Calculated properties

Q: What does GGA-PBEsol give for FeNi2 (I4/mmm) (on the lattice of PtNi2)?
A: The average DOS within approximately ±0.2 eV of the Fermi level is 0.938 states/eV per atom, the Fermi velocity averaged over the Fermi surface is 3.238 10⁵ m/s, the DOS spin polarization near E_F is -60.12 %, the maximum site-projected spin moment is 2.764 μB, the intraband plasma frequency ω_p (isotropic average) is 5.908 eV and the ħω_p,ab is 6.237 eV.

Q: What does BLYP give for PbHgF3 (R3c)?
A: The average DOS within approximately ±0.2 eV of the Fermi level is 0.564 states/eV per atom.

Q: What does LDA (VWN) give for In2SbBi (P4mm) (remark: doubtful)?
A: The average DOS within approximately ±0.2 eV of the Fermi level is 0.321 states/eV per atom.

Q: What does GGA-PBEsol give for ScGa2AlO6 (P4/mmm)?
A: The average DOS within approximately ±0.2 eV of the Fermi level is 0.618 states/eV per atom.

Q: What does GGA-PBEsol give for Fe3CoPt4 (C2/m)?
A: The average DOS within approximately ±0.2 eV of the Fermi level is 0.656 states/eV per atom, the DOS spin polarization near E_F is -40.03 % and the maximum site-projected spin moment is 3.055 μB.

Task: estimate the r²SCAN+rVV10 result for RuCoNiSi6 (P3m1) (at 5 GPa).
Answer: average DOS within approximately ±0.2 eV of the Fermi level 0.311 states/eV per atom

Task: estimate the r²SCAN result for Ca2BiTaO6 (P4/mmm) (on the lattice of Sr2BiTaO6) (remark: doubtful).
Answer: average DOS within approximately ±0.2 eV of the Fermi level 0.104 states/eV per atom

Q: What does GGA-PBE give for AgAu2Sn (F-43m)?
A: The average DOS within approximately ±0.2 eV of the Fermi level is 0.276 states/eV per atom and the Fermi velocity averaged over the Fermi surface is 9.330 10⁵ m/s.

Task: estimate the PBE+D3(BJ) result for TiReSSe3 (P3m1) (on the lattice of NbReSSe3).
Answer: average DOS within approximately ±0.2 eV of the Fermi level 0.638 states/eV per atom, DOS spin polarization near E_F 11.02 % and maximum site-projected spin moment 0.266 μB

Q: What does rev-vdW-DF2 give for NiCu2Al (Cmmm) (+3% biaxial strain in the (010) plane, other dimensions held)?
A: The average DOS within approximately ±0.2 eV of the Fermi level is 0.541 states/eV per atom and the Fermi velocity averaged over the Fermi surface is 4.573 10⁵ m/s.

Q: What does r²SCAN+rVV10 give for PtNiTe2 (R3m)?
A: The average DOS within approximately ±0.2 eV of the Fermi level is 0.489 states/eV per atom and the Fermi velocity averaged over the Fermi surface is 7.371 10⁵ m/s.

Task: estimate the optB86b-vdW result for NbWS4 (P-6m2) (+3% biaxial strain in the (0001) plane).
Answer: average DOS within approximately ±0.2 eV of the Fermi level 0.466 states/eV per atom